DFT results

Within DFT-PBEsol, the tetragonal CaPdNiP2(100) surface (I-4m2) (6.0 Å thin film) is found to have a surface energy σ of 1.20 J/m2.

VFe3 (Fmmm) was studied in MS-B86bl (remark: doubtful), where its net magnetic moment μ equals 1.43 μ_B/atom.

A tellurium atom occupying a sulfur lattice site (TeS) (site 3 of 3) in orthorhombic Cu2SiS3 (Fdd2) (site fraction 1/12) was studied in MACE-MPA-0 (machine-learned potential), where its energy of substitution equals 1.04 eV.

Within PBEsol+DMFT, a neutral tin antisite on the titanium site (SnTi) in trigonal HfTiSnS6 (P3m1) (36 atoms/cell) is found to have a maximum PM-phase persistent d-shell moment of 0.065 μ_B and a max. d-shell μ_inst of 1.413 μ_B.

Within MACE-MPA-0 (machine-learned potential), monoclinic Zn3Cd3SeSTe4 (Cm) is found to have a compression modulus of 43 GPa.

Within DFT (LDA), an iridium atom occupying an aluminum lattice site (IrAl) in chalcopyrite CuAlSe2 (site fraction 1/10) (remark: doubtful) is found to have a total spin magnetic moment of the cell of 0.214 μ_B and a largest local magnetic moment (spin contribution) of 0.094 μ_B.

TaAl7 (Fm-3m) was studied in hybrid DFT (HSE06), where its electronic density of states near the Fermi level (within about 0.4 eV) equals 0.522 states/eV per atom.

orthorhombic HfZr2N (Immm) was studied in SG4, where its electronic density of states near the Fermi level (within about 0.4 eV) equals 0.590 states/eV per atom.

orthorhombic YScSb2 (Pmmn) was studied in DFT (LDA), where its calculated energy gap equals 0.00 eV.

Within HSEsol, orthorhombic TiTaNb6 (Amm2) is found to have an electronic density of states near the Fermi level (within about 0.4 eV) of 1.054 states/eV per atom.

A 2D sheet of triclinic NbOBr2 (P-1) (2L) was studied in HSE06+D3(BJ), where its E_vac − E_CBM equals 4.60 eV.

trigonal RbGeSbBr6 (P312) was studied in SevenNet-0 (machine-learned potential) (remark: without LO-TO splitting), where its highest phonon wavenumber at q = 0 (without LO–TO splitting) equals 151 cm⁻¹.

Within DFT (r2SCAN), rhombohedral Ba3La4O9 (R3) is found to have a lattice parameter a of 6.364 Å and a c-axis lattice parameter of 27.07 Å.

Within PBEsol+DMFT, tetragonal Ti4NiCo (P4/mmm) is found to have a calculated energy gap of 0.00 eV.

Au substituting for Cd (site 2 of 3) in MgCd7O8 (P3m1) (1 in 21) was studied in DFT-PBEsol, where its energy of substitution equals 3.21 eV.

Ag substituting for Ru in BaLaRu2Ge2 (P4mm) (1 in 8) was studied in hybrid DFT (HSE06), where its energy of substitution equals 1.52 eV.

Within DD-RSH-CAM, a neutral Cs vacancy in Cs2PbCl2At2 (I4/mmm) (35-atom cell) is found to have a largest local magnetic moment (spin contribution) of 0.111 μ_B.

A magnesium atom occupying a sodium lattice site (MgNa) (4-fold site) in cubic Na10SrSn12 (I-43m) (site fraction 1/20) was studied in hybrid DFT (HSE06), where its calculated largest E_g near the Fermi energy equals 0.843 eV and its calculated highest occupied to lowest unoccupied eigenvalue gap equals 0.000 eV.

Within DFT-PBEsol, the D019 Co3Pt(0001) surface (8.2 Å thin film) (remark: doubtful) is found to have an electronic density of states near the Fermi level (within about 0.2 eV) of 0.850 states/eV per atom and a spin polarisation near the Fermi level of -62.26 %.

Within r²SCAN+rVV10, tetragonal MnPt7Si2 (I4/mmm) (remark: not the ground state) is found to have an electronic density of states near the Fermi level (within about 0.2 eV) of 0.407 states/eV per atom, a spin polarisation near the Fermi level of -6.02 % and a largest local magnetic moment (spin contribution) of 4.237 μ_B.

A (100)-cut slab of HfMo2Ga2 (about 10 Å thick, orientation given in the ordered crystal's axes, with aluminum in place of the outermost gallium) was studied in hybrid DFT (HSE06), where its calculated energy gap equals 0.00 eV.

A phosphorus atom occupying a tin lattice site (PSn) (next to 3 Ge and 1 Si) in monoclinic ordered Sn0.125Ge0.4375Si0.4375 (Pm) (site fraction 1/4) was studied in DFT (r2SCAN), where its energy of substitution equals 0.14 eV.

A neutral F interstitial in Ti2CF2 (P-3m1) (35-atom cell) was studied in SG4, where its electronic density of states near the Fermi level (within about 0.4 eV) equals 0.319 states/eV per atom.

the tetragonal CaPb(110) surface (P4/mmm) (5.0 Å thin film) was studied in DFT (r2SCAN), where its electronic density of states near the Fermi level (within about 0.2 eV) equals 0.504 states/eV per atom.